DFT results

HfGeSe (space group P4/nmm, no. 129) | PET-OMAD-S (machine-learned potential) | B0: 113 GPa
CsKIn2O2 (space group Cm, no. 8) | DFT (LDA) | B0: 28 GPa
KLiMgTe2 (space group P3m1) | LDA+U | B0: 26 GPa
ZnHfN2 (space group I-42d) | PET-MAD-S 1.6 (machine-learned potential) | B0: 148 GPa
CaMgAsH (space group P4/nmm, no. 129) | DFT (PBEsol) | B0: 46 GPa
ZnCd3S2Te2 (space group Cm, no. 8) | PET-MAD-S 1.6+D3(BJ) (machine-learned potential) | B0: 51 GPa
Al3BP4 (space group P-4m2) | PET-OMAD-S (machine-learned potential) | B0: 96 GPa
LuClI2 (space group P21/m, no. 11) | rVV10 | B0: 19 GPa